With B3LYP, we obtain for Na2Be4B4O11 (space group P1, No. 1) an E_f of -2.79 eV atom⁻¹.
Calculations on Al2NiY (space group Cmcm, No. 63) with PBE+D3 yield an E_f of -0.66 eV atom⁻¹.
In experiments on Ni2Si (Pnma), the formation enthalpy is -33.6 kcal/mol (δ, orthorhombic). Calculations on delta-Ni2Si with r2SCAN yield an E_f of -0.53 eV atom⁻¹.
When PtCe (Cmcm) is measured, the formation enthalpy is -207.6 kJ/mol (298 K, high temperature calorimetry). Calculations on PtCe (space group Cmcm, No. 63) with MACE-MPA-0 (a learned potential that was trained on PBE), at its own relaxed structure and not DFT's yield an E_f of -1.08 eV atom⁻¹.